Calculations on spinel MgGa2O4 (Fd-3m) ((001)-plane biaxial strain: +1.5%) with LDA yield an elastic strain energy of 2.689 meV/atom and an avg. in-plane stress (+ = tension) of 3.018 GPa.
With PET-OMat-S (machine-learned potential), we obtain for Ir3Ni5Ge2Si6 (Pm) ((001)-plane biaxial strain: -1%) an elastic strain energy of 2.210 meV/atom and an avg. in-plane stress (+ = tension) of -2.666 GPa.
With PET-OMAD-S (machine-learned potential), we obtain for ordered Ga0.5Al0.5P (R3m) ([1-100] axis strained uniaxially by +1.5%) an elastic strain energy of 1.645 meV/atom and a σ (uniaxial, tension positive) of 1.756 GPa.
Calculations on ordered Hf0.75Zr0.25O2 (P1) ((001)-plane biaxial strain: +1.5%) with MACE-MPA-0 (machine-learned potential) yield an elastic strain energy of 7.241 meV/atom and an avg. in-plane stress (+ = tension) of 6.675 GPa.
With GFN1-xTB (tight binding), we obtain for V2TaTiC4 (P2/c) ((100)-plane biaxial strain: +0.75%) (remark: doubtful: it relaxed to a cell whose proportions differ from the given one's by over 8%) an elastic strain energy of 2.046 meV/atom and an avg. in-plane stress (+ = tension) of 4.665 GPa.
Calculations on Ga3P2N (Cmc21) (+2.4% uniaxial strain along [001], other dimensions held) with MACE-MPA-0 (machine-learned potential) yield an elastic strain energy of 4.646 meV/atom and a σ (uniaxial, tension positive) of 3.529 GPa.
Calculations on rock-salt AgBr ((111)-plane biaxial strain: -1%) with PW91 yield an elastic strain energy of 0.592 meV/atom and an avg. in-plane stress (+ = tension) of -0.368 GPa.
With PET-OMat-S (machine-learned potential), we obtain for CoAuCu2Sn4 (P3m1) ([11-20] axis strained uniaxially by -1%) an elastic strain energy of 0.299 meV/atom and a σ (uniaxial, tension positive) of -0.504 GPa.
Calculations on LiMn2O3 (C2/c) (+2% biaxial strain in the (100) plane) with MACE-MPA-0 (machine-learned potential) (remark: not the ground state) yield an elastic strain energy of 4.809 meV/atom and an avg. in-plane stress (+ = tension) of 3.577 GPa.
With CHGNet 0.3.0 (machine-learned potential), we obtain for Nb3WO8 (Cmmm) ((100)-plane biaxial strain: +0.75%) (remark: doubtful: it relaxed to a cell whose proportions differ from the given one's by over 8%) an elastic strain energy of 1.413 meV/atom and an avg. in-plane stress (+ = tension) of 2.325 GPa.
With SevenNet-0 (machine-learned potential), we obtain for NbWV2O8 (Cmm2) ((100)-plane biaxial strain: -1.2%) (remark: doubtful: it relaxed to a cell whose proportions differ from the given one's by over 8%) an elastic strain energy of 4.526 meV/atom and an avg. in-plane stress (+ = tension) of -5.333 GPa.
With PET-OMat-S (machine-learned potential), we obtain for Pt3Ni5Si4 (P3m1) (ε_biax = +2.25% in the (10-10) plane, all other strains zero) an elastic strain energy of 13.03 meV/atom and an avg. in-plane stress (+ = tension) of 6.776 GPa.
Calculations on ThCr2Si2-type LaCo2P2 (ε_biax = +3% in the (110) plane, all other strains zero) with SevenNet-l3i5 (machine-learned potential) yield an elastic strain energy of 22.09 meV/atom and an avg. in-plane stress (+ = tension) of 6.872 GPa.
With MACE-MPA-0 (machine-learned potential), we obtain for In2AlAsSb2 (P3m1) (ε_biax = +1.6% in the (0001) plane, all other strains zero) an elastic strain energy of 5.134 meV/atom and an avg. in-plane stress (+ = tension) of 1.577 GPa.
With PET-OMat-S (machine-learned potential), we obtain for ordered Ta0.5Nb0.5N (Pmma) ([010] axis strained uniaxially by -0.5%) an elastic strain energy of 0.393 meV/atom and a σ (uniaxial, tension positive) of -2.260 GPa.
Calculations on SiGe (P-3m1) (+1.5% biaxial strain in the (0001) plane) with PET-OMAD-S (machine-learned potential) yield an elastic strain energy of 5.073 meV/atom and an avg. in-plane stress (+ = tension) of 2.488 GPa.
With PBEsol, we obtain for Pb2HfZrO6 (I4mm) (ε_biax = +2% in the (110) plane, all other strains zero) an elastic strain energy of 10.26 meV/atom and an avg. in-plane stress (+ = tension) of 5.779 GPa.
With Vashishta (force field), we obtain for 4H-SiC ([1-100] axis strained uniaxially by +1.6%) an elastic strain energy of 2.676 meV/atom and a σ (uniaxial, tension positive) of 5.125 GPa.
Calculations on Ga7As6Sb (I-4m2) ((001)-plane biaxial strain: -1.6%) with GFN1-xTB (tight binding) yield an elastic strain energy of 3.281 meV/atom and an avg. in-plane stress (+ = tension) of -1.358 GPa.
With PET-OMat-S (machine-learned potential), we obtain for Fe3CoB4 (Pm) ([001] axis strained uniaxially by -1%) an elastic strain energy of 0.679 meV/atom and a σ (uniaxial, tension positive) of -2.737 GPa.
Calculations on ScB7N8 (Cm) ([010] axis strained uniaxially by +1%) with SevenNet-0+D3(BJ) (machine-learned potential) yield an elastic strain energy of 1.611 meV/atom and a σ (uniaxial, tension positive) of 5.533 GPa.
With PET-OMat-S (machine-learned potential), we obtain for ordered Ga0.5In0.5Sb (P3m1) ((0001)-plane biaxial strain: -1%) an elastic strain energy of 1.728 meV/atom and an avg. in-plane stress (+ = tension) of -0.874 GPa.
Calculations on cassiterite (SnO2) ([001] axis strained uniaxially by -3%) with rigid-ion Morse (force field) yield an elastic strain energy of 12.40 meV/atom and a σ (uniaxial, tension positive) of -11.17 GPa.
With PBEsol, we obtain for WMoO6 (Pmm2) (-1.5% biaxial strain in the (001) plane) (remark: doubtful) an elastic strain energy of 9.163 meV/atom.